Simulation summary

## Hf1 La2 O6 Sr1 [R3, rhombohedral]
r²SCAN results
distance between the nearest hafnium and oxygen atoms: 2.08 Å
distance between the nearest lanthanum and oxygen atoms: 2.34 Å
distance between the nearest strontium and oxygen atoms: 2.42 Å

## Sc6As2TeSe3 [C2/m]
r²SCAN results
distance between the nearest scandium and selenium atoms: 2.65 Å
distance between the nearest scandium and arsenic atoms: 2.67 Å
distance between the nearest scandium and tellurium atoms: 2.91 Å

## Al8 Co1 Zr2 [P4/mmm, tetragonal]
r²SCAN results
distance between the nearest cobalt and aluminum atoms: 2.41 Å
Al–Al nearest-neighbor distance: 2.57 Å
distance between the nearest zirconium and aluminum atoms: 2.88 Å

## Ga11 La1 O20 Sr2 [Cm, monoclinic]
r²SCAN results
distance between the nearest gallium and oxygen atoms: 1.81 Å
distance between the nearest lanthanum and oxygen atoms: 2.33 Å
distance between the nearest strontium and oxygen atoms: 2.44 Å

## Cu1 La2 Rh3 [R3̄m, rhombohedral]
r²SCAN results
distance between the nearest rhodium and copper atoms: 2.61 Å
distance between the nearest lanthanum and rhodium atoms: 2.98 Å

## Ga2 Mn2 Sn1 [C2/m, monoclinic]
r²SCAN results
distance between the nearest manganese and gallium atoms: 2.53 Å
distance between the nearest manganese and tin atoms: 2.68 Å

## Ag3 Au1 Ba2 Bi4 [P4̄m2, tetragonal]
r2SCAN+rVV10 results
distance between the nearest silver and bismuth atoms: 2.78 Å
distance between the nearest gold and bismuth atoms: 2.90 Å
distance between the nearest barium and silver atoms: 3.70 Å

## Nd1 Rb2 Se4 Y1 [P2/m, monoclinic]
r2SCAN+rVV10 results
distance between the nearest yttrium and selenium atoms: 2.89 Å
distance between the nearest neodymium and selenium atoms: 2.96 Å
distance between the nearest rubidium and selenium atoms: 3.39 Å

## Pd8 Se2 Zn1 [Cm, monoclinic]
r²SCAN results
distance between the nearest palladium and selenium atoms: 2.51 Å
distance between the nearest palladium and zinc atoms: 2.54 Å

## C2 Ga2 Mo1 Ti3 [P3m1, trigonal]
r²SCAN results
distance between the nearest titanium and carbon atoms: 2.09 Å
distance between the nearest molybdenum and carbon atoms: 2.12 Å
distance between the nearest molybdenum and gallium atoms: 2.78 Å
distance between the nearest titanium and gallium atoms: 2.80 Å

## Cl6 Mg1 Ni1 Rb1 [C2, monoclinic]
r2SCAN+U+rVV10 results
distance between the nearest nickel and chlorine atoms: 2.25 Å
distance between the nearest magnesium and chlorine atoms: 2.41 Å
distance between the nearest rubidium and chlorine atoms: 3.22 Å

## Cr7 W1 [R3̄m, rhombohedral]
r²SCAN results
Cr–Cr nearest-neighbor distance: 2.55 Å
distance between the nearest tungsten and chromium atoms: 2.59 Å

## F6 Li1 Pt1 [P3̄1c, trigonal]
r²SCAN results
distance between the nearest platinum and fluorine atoms: 1.90 Å
distance between the nearest lithium and fluorine atoms: 2.01 Å

## C₁₆H₇CuN₉ [P1̄, triclinic]
r2SCAN+rVV10 results
distance between the nearest nitrogen and hydrogen atoms: 1.03 Å
distance between the nearest carbon and hydrogen atoms: 1.08 Å
distance between the nearest carbon and nitrogen atoms: 1.16 Å
C–C nearest-neighbor distance: 1.37 Å
distance between the nearest copper and nitrogen atoms: 1.95 Å

## Fe3 S4 [P1̄, triclinic]
r²SCAN results
distance between the nearest iron and sulfur atoms: 2.23 Å

## Ce2RhIr [P21/m]
r²SCAN results
distance between the nearest cerium and rhodium atoms: 2.79 Å
distance between the nearest cerium and iridium atoms: 2.80 Å

## C₁₀H₁₃Cl₂N₃O₄ [P1̄, triclinic]
r2SCAN+rVV10 results
distance between the nearest hydrogen and oxygen atoms: 0.97 Å
distance between the nearest hydrogen and nitrogen atoms: 1.02 Å
distance between the nearest carbon and hydrogen atoms: 1.08 Å
distance between the nearest carbon and oxygen atoms: 1.26 Å
distance between the nearest carbon and nitrogen atoms: 1.32 Å
C–C nearest-neighbor distance: 1.38 Å

## Al1 Cl4 Cs1 [Pnma, orthorhombic]
r2SCAN+rVV10 results
distance between the nearest aluminum and chlorine atoms: 2.14 Å
distance between the nearest cesium and chlorine atoms: 3.52 Å

## ordered KI₀.₂₅Br₀.₇₅ [Pm3̄m, cubic]
r2SCAN+rVV10 results
distance between the nearest potassium and bromine atoms: 3.34 Å
distance between the nearest potassium and iodine atoms: 3.34 Å

## C2 N1 O3 Sc6 [C2/m, monoclinic]
r²SCAN results
distance between the nearest scandium and carbon atoms: 2.24 Å
distance between the nearest scandium and nitrogen atoms: 2.24 Å
distance between the nearest scandium and oxygen atoms: 2.30 Å

## Co2 Ir1 [Cmcm, orthorhombic]
r²SCAN results
Co–Co nearest-neighbor distance: 2.55 Å
distance between the nearest cobalt and iridium atoms: 2.56 Å

## As3 Ca2 Ni4 Sn1 [P4̄m2, tetragonal]
r²SCAN results
distance between the nearest nickel and arsenic atoms: 2.33 Å
distance between the nearest nickel and tin atoms: 2.49 Å
distance between the nearest calcium and nickel atoms: 3.11 Å

## Ir1 Sn5 Sr1 [P4/mmm, tetragonal]
r²SCAN results
distance between the nearest iridium and tin atoms: 2.81 Å
distance between the nearest strontium and tin atoms: 3.34 Å

## O8 Pt3 Ra2 [C2/m, monoclinic]
r²SCAN results
distance between the nearest platinum and oxygen atoms: 2.01 Å
distance between the nearest radium and oxygen atoms: 2.57 Å

## Br6 Ca1 Cs1 Pu1 [P3̄1c, trigonal]
r2SCAN+rVV10 results
distance between the nearest plutonium and bromine atoms: 2.88 Å
distance between the nearest calcium and bromine atoms: 2.89 Å
distance between the nearest cesium and bromine atoms: 3.55 Å

## Sc5Ni6Al [Immm]
r²SCAN results
distance between the nearest nickel and aluminum atoms: 2.61 Å
distance between the nearest scandium and nickel atoms: 2.62 Å

## Al3 Mn1 Nb12 [Pmmm, orthorhombic]
r²SCAN results
Nb–Nb nearest-neighbor distance: 2.51 Å
distance between the nearest niobium and aluminum atoms: 2.87 Å
distance between the nearest niobium and manganese atoms: 2.87 Å

## Cl8 Si3 [F4̄3c, cubic]
r2SCAN+rVV10 results
distance between the nearest silicon and chlorine atoms: 2.02 Å
Si–Si nearest-neighbor distance: 2.34 Å

## Ac1 O5 Sb1 Zn1 [C2/c, monoclinic]
r²SCAN results
distance between the nearest zinc and oxygen atoms: 1.94 Å
distance between the nearest antimony and oxygen atoms: 1.96 Å
distance between the nearest actinium and oxygen atoms: 2.56 Å

## Li4 Na1 Pa3 Se8 [R3̄m, rhombohedral]
r²SCAN results
distance between the nearest lithium and selenium atoms: 2.81 Å
distance between the nearest protactinium and selenium atoms: 2.87 Å
distance between the nearest sodium and selenium atoms: 2.94 Å

## Br3 H3 N1 Y1 [P1̄, triclinic]
r2SCAN+rVV10 results
distance between the nearest nitrogen and hydrogen atoms: 1.02 Å
distance between the nearest yttrium and nitrogen atoms: 2.41 Å
distance between the nearest hydrogen and bromine atoms: 2.48 Å
distance between the nearest yttrium and bromine atoms: 2.70 Å

## Ba2CaCuSb2F14 [C2/c]
r2SCAN+U results
distance between the nearest copper and fluorine atoms: 1.87 Å
distance between the nearest antimony and fluorine atoms: 2.02 Å
distance between the nearest calcium and fluorine atoms: 2.27 Å
distance between the nearest barium and fluorine atoms: 2.61 Å